Computed values

formula & symmetry & system & functional & remark & result \\
\hline
trigonal SrRh$_{2}$P$_{2}$ & P3$_{2}$21, #154 & - & HSE & - & calculated band-gap energy 0.44 eV \\
rhombohedral MgLu$_{2}$HfO$_{6}$ & R$\bar{3}$, #148 & - & GGA-PBEsol & without LO-TO splitting & highest optical phonon frequency at Γ 674 cm-1 \\
tetragonal Ba$_{2}$SbZnN & P4/mmm, #123 & - & GGA-PBEsol & - & average volume per atom 27.5 Å^3/atom \\
tetragonal Sc$_{2}$CoAg & P4/mmm, #123 & at 6 GPa & HSE & - & calculated band-gap energy 0.00 eV \\
rhombohedral Mo$_{2}$NiAl$_{3}$ & R$\bar{3}$m, #166 & - & r²SCAN & - & average DOS within approximately ±0.2 eV of the Fermi level 0.467 states/eV per atom \\
orthorhombic Li$_{3}$BiTe$_{4}$ & Cmmm, #65 & - & HISS & - & calculated band-gap energy 0.00 eV \\
BaAu2 & P6/mmm & - & DFT-LDA & without LO-TO splitting & highest optical phonon frequency at Γ 132 cm-1 \\
tetragonal Rb$_{2}$MgCl$_{4}$ & I4/mmm, #139 & - & PET-MAD-S 1.6 (machine-learned potential) & - & E$_{f}$ -2.26 eV atom⁻¹ \\